Simulation summary

Q: What does HSE give for Nb3AlC in Pm-3m?
A: The computed energy gap is 0.00 eV.

Q: What does r²SCAN give for TiTe2 in Fd-3m?
A: The electronic DOS in a window of about ±0.4 eV centered on the Fermi energy is 0.449 states/eV per atom.

Task: estimate the mBEEF result for Ti3TaN2 in Imm2 (remark: doubtful: the average over energy may be far from the value at the Fermi level itself, and can even change the other way).
Answer: electronic DOS in a window of about ±0.2 eV centered on the Fermi energy 0.512 states/eV per atom

Q: What does HSE give for Al4BAs5 in R3m?
A: The cell volume per atom is 21.1 Å³ per atom.

Q: What does LDA (VWN) give for LiTiRhPb in F-43m?
A: The computed minimum direct energy gap is 1.340 eV.

Q: What does vdW-DF3-opt1 give for Rh3CuAl2 in P4/mmm?
A: The cell volume per atom is 13.0 Å³ per atom.

Task: estimate the revTPSS result for NiAu3 in P63/mmc.
Answer: cell volume per atom 15.4 Å³ per atom

Task: estimate the evGW0@r2SCAN result for FeRu3Ga12 in Amm2 (+1.2% biaxial strain in the (001) plane).
Answer: computed energy gap 0.38 eV

Q: What does r²SCAN give for AgCl in P6_3/mmc?
A: The lowest zone-center optical phonon frequency (negative if imaginary) is -50.76 cm-1.

Q: What does r2SCAN+D3(BJ)-ATM give for Ti5MoCN5 in P3m1?
A: The ΔEf is -1.57 eV per atom.

Task: estimate the HSE result for Cd4HgS5 in I-4m2.
Answer: lowest zone-center optical phonon frequency (negative if imaginary) 31.28 cm-1

Task: estimate the GGA-PBEsol result for Ti3Ir2CuGa2Al in Amm2.
Answer: ΔEf -0.69 eV per atom

Q: What does GGA-PBEsol give for 10H-ZnS in P6_3mc (-0.8% biaxial strain in the (0001) plane)?
A: The computed minimum direct energy gap is 2.114 eV.
Experimentally, unstrained ZnS (β, F-43m) has a band gap of 3.66 eV.

Q: What does r²SCAN give for Si3Ge3N8 in Cc?
A: The electron effective mass m* is 0.38 m_e.

Task: estimate the PET-OMat-S (machine-learned potential) result for Ga6AlP5As2 in R3m.
Answer: lowest zone-center optical phonon frequency (negative if imaginary) 40.55 cm-1, direction-averaged lattice contribution to the thermal conductivity at 300 K 30.79 W m-1 K-1, lattice contribution to the thermal conductivity normal to the c axis at 300 K 34.93 W m-1 K-1, c-axis component of the lattice thermal conductivity tensor at 300 K 22.52 W m-1 K-1 and average κL at 300 K (isotopically pure) 31.66 W m-1 K-1

Q: What does r2SCAN+rVV10 give for half-Heusler VNiSb (at 2.5 GPa)?
A: The magnetic moment is 0.67 μB/atom.

Q: What does GGA-PBEsol give for K4Cu3Ag in Pmm2?
A: The cell volume per atom is 31.6 Å³ per atom.

Q: What does Stillinger-Weber (force field) give for CdZn4SeTe4 in R3m (+2.4% biaxial strain in the (10-10) plane, other dimensions held)?
A: The lowest zone-center optical phonon frequency (negative if imaginary) is 35.69 cm-1.

Q: What does HSE give for BiSbIn2O6 in Pmn2_1?
A: The electron effective mass m* is 0.65 m_e.

Q: What does AFQMC give for MgB2SiO6 in R-3?
A: The cohesion energy is 6.337 eV per atom.

Task: estimate the HSE result for CdGa2S3Se in P1.
Answer: computed minimum direct energy gap 2.965 eV, harmonic mean of the directional hole effective masses 0.564 m_e, G_VRH 22.67 GPa, aggregate Young's modulus Y (VRH) 57.19 GPa, Hill-averaged Poisson ratio 0.261 and longitudinal sound velocity vl (polycrystalline) 4.070 km/s

Q: What does HSE give for NiAuSn2 in P-3m1?
A: The computed energy gap is 0.00 eV.

Q: What does GGA-PBEsol give for Pt5Sn2 in P4/mmm?
A: The C33 is 253.4 GPa, the C44 is 82.77 GPa, the Hill-averaged Poisson ratio is 0.346, the longitudinal sound velocity vl (polycrystalline) is 4.176 km/s, the polycrystalline transverse sound velocity is 2.027 km/s and the Debye temperature from elastic constants is 262.1 K.

Task: estimate the r²SCAN result for HfZnCuAl in F-43m (remark: doubtful).
Answer: electronic DOS in a window of about ±0.2 eV centered on the Fermi energy 0.278 states/eV per atom and mean magnitude of the group velocity on the Fermi surface 5.626 10⁵ m/s